Calculated properties

Crystal	Space group	Case	Theory	Remark	Result
Zr₅Ge₃	P6₃/mcm	after r2SCAN structural relaxation	GGA-PBEsol	-	product ρλ of resistivity and mean free path (constant mean free path, along a) 32.5 ×10⁻¹⁶ Ω m²; product ρλ of resistivity and mean free path (constant mean free path, along c) 17.9 ×10⁻¹⁶ Ω m²; product ρλ of resistivity and mean free path (constant mean free path, from the conductivity's mean over directions) 25.5 ×10⁻¹⁶ Ω m²
the reaction WO2Br2* → WO2Br* + Br* on W(110)	-	-	harmonic transition-state theory on RPBE//rev-vdW-DF2	a bond is so stretched that an adsorbate may be little more than its pieces	log10 of the forward rate constant in s⁻¹ (200 °C) 9.3; log10 of the forward rate constant in s⁻¹ (300 °C) 9.9; log10 of the forward rate constant in s⁻¹ (400 °C) 10.3
NH2 adsorbed on bare β-Si3N4(0001)	-	coverage 0.67 per nm², intact	r²SCAN+rVV10	the surface is metastable, as it has a lower form	net Bader charge on the adsorbate -0.77 e; vacuum level shift on adsorption 0.01 eV; magnitude of the adsorbate's Hirshfeld spin moment 0.01 μB
beta-silicon carbide	-	Nᵢ center, charge state q = 0, spin S = 1/2	GGA-PBEsol	from a small supercell, whose images affect the defect strongly; rough, as its distortion may be an artifact of one k-point	distance from N to C (the nearest C) 1.38 Å; stretching force constant between N and C (the nearest C) 34.6 eV/Å²; distance from N to Si (the 2 nearest Si) 1.71 Å; stretching force constant between N and Si (the 2 nearest Si) 19.4 eV/Å²
amorphous multicomponent oxide with In, Ga and Zn cations in a mole ratio of 4:1:1	-	O atom (bonded to 3 In and 1 Zn; 3.95 Å from the defect) at an O vacancy holding one H (charge -1; as H on metal; the missing O was bonded to 3 In and 1 Ga; nearest metals In at 1.6 Å, In at 1.7 Å, In at 2.5 Å, In at 3.3 Å and In at 3.4 Å)	r²SCAN	such values missed their lab check; a learned potential made the glass; it may ionize in a larger cell; metals trap two of the electrons, and in HSE06 such forms are almost never as stable as charge +1	quadrupole coupling C_Q of ¹⁷O 3.07 MHz; field-gradient asymmetry η 0.49
gas-phase dissociative electron attachment e⁻ + Mo(cod) → Mo⁻ + cod	-	cod: 1,5-cyclooctadiene	r²SCAN-D4//ωB97X-D3(BJ)	not checked against measurements	thermochemical threshold energy at 0 K 1.46 eV
nickel monoaluminide	Pm3̄m	Ag(Ni) center, rich limits from the elemental reference phases or the onset of spontaneous vacancy formation, neglecting secondary compound phases	r²SCAN	not checked against measurements	solution energy (Ni-rich, Ag from bulk Ag) 1.83 eV; solution energy (Al-rich, Ag from bulk Ag) 0.78 eV
gas-phase ion-pair formation e⁻ + IrMe(CO)4 → Ir(CO)4⁺ + CH3⁻ + e⁻	-	-	r²SCAN-D4//ωB97X-D3(BJ)	not checked against measurements	thermochemical threshold energy at 0 K 9.41 eV
clean cubic TaN(100) in a distorted geometry	-	surface Ta atom (bonded to H and 5 N; 0.5 Å below the adsorbate-free surface's top heavy atom) beside reacted HF (split into F (on Ta) and H (on Ta)), θ = 0.65 nm⁻²	r²SCAN ΔSCF on r²SCAN+rVV10 geometries	its lab check passed, but had no case like this; the thin slab distorts; the surface is metastable, as it has a lower form; the slab is probably too thin, so it may be 0.4 eV off; its calibration, in a metal, may not carry over; other products may be lower	core-level Ta 4f7/2 binding energy (from the Fermi level, calibrated to one measured line) 23.78 eV
gaseous Mo(CO)4(NMe3)	-	name: tetracarbonyl(trimethylamine)molybdenum	binary-encounter-Bethe (BEB) theory on Hartree-Fock orbitals with an ωB97M-V threshold	not checked against measurements; Hartree-Fock's electronic state may differ from DFT's	peak total electron-impact ionization cross section 26.2 Å²; electron energy at the peak of the ionization cross section 84 eV
SiI₂ on a NiSi(010) surface terminated by both Ni and Si atoms (indexed with b < a < c)	-	-	RPBE//rev-vdW-DF2	the same calculation in rev-vdW-DF2 missed its lab check	adsorption energy (negative if bound) -2.07 eV; formation energy (against HI(g), SiH4(g) and H2(g)) -2.10 eV
gaseous pyrazine	-	-	PBE0-D3(BJ)//ωB97X-D3(BJ)	not checked against measurements; more diffuse functions might bind the anion more; the ion is at best metastable	anion vertical detachment energy 0.17 eV
Si0.5Ge0.5(100), with OH on each dimer's Si and H on its Ge, on alternate sides of the row	-	Cl atom (bonded to Mo; one of 2 alike) of intact adsorbed MoO2Cl2, coverage 0.82 per nm²	r²SCAN ΔSCF on r²SCAN+rVV10 geometries	not checked against measurements; one random arrangement of the alloy; at best metastable, as a reacted form is lower; less sure, as electrons probably drifted into a level that the hole pulls down	core-level Cl 2p3/2 binding-energy shift (relative to Cl bonded to Mo in gaseous MoO2Cl2) -2.58 eV; final-state (screening) part of the Cl 2p3/2 shift (relative to Cl bonded to Mo in gaseous MoO2Cl2) -1.72 eV
P63mc 4H-SiC with 2.08% Bi occupancy of the C sublattice (1.0×10²¹ cm⁻³)	-	r2SCAN cell dimensions of the dopant-free crystal, periodic neutral dopants, h site 4-fold coordinated by Si, local point group 3m, spin-orbit effects excluded	TASK on r²SCAN geometries	not checked against measurements; another form is close in energy, and other methods may prefer it; its carriers are neither clearly free nor bound; the valence band edge is ill-defined	theoretical mean energy of the Bi p level in the gap (above the valence band edge) 0.23 eV; theoretical bottom of the Bi p level in the gap (above the valence band edge) -0.01 eV; theoretical top of the Bi p level in the gap (above the valence band edge) 0.43 eV; filling of the Bi p level in the gap 100 %; share on Bi of the Bi p level in the gap 29 %
gaseous n-C3F7OCF=CF2	-	name: perfluoro(propyl vinyl ether)	PBE0-D3(BJ)//ωB97X-D3(BJ)	not checked against measurements	anion vertical detachment energy 2.35 eV
amorphous In-Ga-Zn oxide (In:Ga:Zn = 2:3:1)	-	O atom (bonded to 1 In, 1 Ga and 1 Zn; 3.93 Å from the defect) at an O vacancy holding two H (charge +2; as one H on metal and a hydroxyl; the missing O was bonded to 1 In and 2 Ga; nearest metals Ga at 2.0 Å, In at 2.0 Å, Ga at 2.5 Å, Zn at 3.5 Å and Ga at 3.5 Å)	HSE06 on r²SCAN geometries	such values missed their lab check; a learned potential made the glass	quadrupole coupling C_Q of ¹⁷O 6.10 MHz
gas-phase reaction MoO2(acac)2 → MoO2(acac) + acac	-	acac: acetylacetonato	ωB97M(2)//PBE0-D3(BJ)	not checked against measurements	bond dissociation enthalpy at 298 K 325.7 kJ/mol
aqueous Si(NH₂)₂(OH)-OSiH₃ + HF + H₃O⁺ reaction (Si–O cleavage, silicon oxynitride cluster model)	-	extra explicit H2O: 3, etchant: 1 mol/L, preassociated, mechanism: associative	ωB97M-V/C-PCM//B3LYP-D4	this method missed its lab check; probably overstates the barrier, as another protonated group would leave first	Gibbs energy barrier at 25 °C (largest rise from the reactants or any minimum reached first) 34.7 kJ/mol; log10 of the Eyring rate per bond in s⁻¹ (25 °C, 1 mol/L of preassociated etchant) 6.7
an isolated pair of neutral Mg and V atoms	-	lowest electronic state found, head-on collision, by centre-of-mass energy	scalar-relativistic r²SCAN	not checked against measurements; r2SCAN's free V atom has a configuration that isn't the lowest in CCSD(T)	distance of closest approach (at 1 eV) 2.065 Å; distance of closest approach (at 3 eV) 1.801 Å; distance of closest approach (at 10 eV) 1.466 Å; distance of closest approach (at 30 eV) 1.181 Å; distance of closest approach (at 100 eV) 0.899 Å
α-cristobalite SiO2(101) with 4.9 NH2 per nm²	-	band of the symmetric N-H stretch of weakly hydrogen-bonded NH2 bonded to Si (the higher in wavenumber of 2 such; 4 modes per cell), 1.6 nm² cell	r²SCAN+rVV10	such values missed their lab check in r2SCAN+rVV10; one of several forms of this termination; rough for a hydrogen-bonded group	anharmonic wavenumber (Morse estimate) 3301 cm-1
surface reaction MoOCl₄_ads → MoOCl₃_ads + Cl_ads on Mo(321) with 10.8 × 10¹⁴ cm⁻² of preadsorbed H	-	A = 1.11 nm²	r²SCAN+rVV10//rev-vdW-DF2	the same calculation in rev-vdW-DF2 missed its lab check on clean surfaces' barriers; the top lies below the separated reactants or products	energy of the transition state relative to the gas-phase reactant -5.82 eV; energy of the transition state less that on the clean surface, both relative to the gas 1.71 eV
dissociative electron ionisation of an isolated CrO₂F molecule into CrO₂⁺, atomic fluorine and 2 outgoing electrons	-	-	CCSD(T)//ωB97X-D3(BJ)	not checked against measurements; some of this molecule's thresholds have a large triples correction; spin-contaminated	thermochemical threshold energy at 0 K 14.41 eV
amorphous InGaZnO4 (cooled at 270 K/ps)	-	O atom (bonded to 3 In and 1 Ga at 1.84 to 2.56 Å), defect-free, quenched sample 1	r²SCAN	such values missed their lab check; a learned potential made the glass	quadrupole coupling C_Q of ¹⁷O 2.66 MHz; field-gradient asymmetry η 0.39
bare Ru(0001) slab	-	surface Ru atom (bonded to 9 Ru, and to Al of the adsorbate; level with the adsorbate-free surface's top heavy atom; one of 2 alike) beside reacted AlCl3 (split into AlCl2 (on Ru) and Cl (on Ru)), θ = 0.99 nm⁻²	r²SCAN ΔSCF on r²SCAN+rVV10 geometries	its lab check passed, but had no case like this; other products may be lower	core-level Ru 3d5/2 binding energy (from the Fermi level, calibrated to one measured line) 279.46 eV; core-level Ru 3d5/2 binding-energy shift (relative to the substrate's own line) -0.53 eV; initial-state part of the Ru 3d5/2 shift (relative to the substrate's own line) -0.49 eV; final-state (screening) part of the Ru 3d5/2 shift (relative to the substrate's own line) -0.04 eV
gas-phase reaction [InMe2(NH2)]2 → 2 InMe2(NH2)	-	-	ωB97M-V//PBE0-D3(BJ)	not checked against measurements	dissociation enthalpy at 298 K 204.5 kJ/mol; Gibbs energy of reaction at 298 K and 1 bar 138 kJ/mol; Gibbs energy of reaction at 500 K and 1 bar 93 kJ/mol; Gibbs energy of reaction at 700 K and 1 bar 48 kJ/mol
ordered Hf₀.₅Zr₀.₅O₂	Pc	nearest-neighbor Ga(Hf)–F(O) pair, polar orthorhombic phase, alternating Hf/Zr (001) layers, charge state 0, O site coordinated by 2 Hf (2.04–2.13 Å) and 1 Zr (2.17 Å)	r²SCAN	such values missed their lab check, which had only other elements; the frozen core may make Hf's shifts 10 to 20% too large	initial-state Hf 4f binding-energy shift from the perfect crystal (one atom 2.9 Å from the defect's centre) 0.22 eV; initial-state Hf 4f binding-energy shift from the perfect crystal (one atom 4.6 Å from the defect's centre) -0.22 eV
diamond cubic silicon	-	nearest-neighbor Pt(Si)–As(Si) pair, charge -1, spin 1, about C3v symmetry, nucleus: Pt with 3 Si at 2.31 Å and 1 As at 2.42 Å, part of the defect and with the most spin	PBEsol on HSE06 geometries	the ground state is unsure; sensitive to the k-mesh	net spin on the atom (in its Voronoi cell) 0.253 electrons
gaseous GeMe2I	-	name: iododimethylgermanium	ωB97M-V//ωB97X-D3(BJ)	-	Ge 4p share of the orbital emptied by vertical ionization 49 %; I 5p share of the orbital emptied by vertical ionization 18 %; Ge 4s share of the orbital emptied by vertical ionization 13 %; C 2p share of the orbital emptied by vertical ionization 10 %; H 1s share of the orbital emptied by vertical ionization 5 %; root-mean-square radius of the orbital emptied by vertical ionization 2.0 Å
HfN	Fm-3m	randomly placed H atoms on N sites, 5.8 per 100 lattice sites, or 12% of the N sites	GGA-PBEsol	-	shortest distance from H to the nearest H 3.15 Å; shortest distance from H to the nearest N 3.12 Å; shortest distance from H to the nearest Hf 2.17 Å; shortest distance from N to the nearest N 3.11 Å; shortest distance from N to the nearest Hf 2.18 Å; shortest distance from Hf to the nearest Hf 3.08 Å
reaction Al(CH3)(Cp)* → Al(CH3)* + (Cp)* on Al/Co-terminated CoAl(110)	-	-	RPBE//rev-vdW-DF2	this method puts whole depositions too far uphill	reaction energy (each species adsorbed separately) 0.01 eV
clean (100) surface of NiO	-	etch step *OH + *OH → *O + H2O(g) (H2O forming from OH and a neighbouring OH; once the site has reacted with 2 HCl), cell area 1.38 nm²	RPBE//r²SCAN+rVV10	not checked against measurements; no Hubbard U; the initial surface may have a lower form	activation barrier 0.76 eV; reverse barrier (from the adsorbed products) 0.08 eV
CuAu-ordered Ga₀.₅Al₀.₅As	-	Bi(Ga) center, chemically ordered alloy	DD-RSH-CAM	-	highest stable charge 2 e; lowest stable charge 0.00 e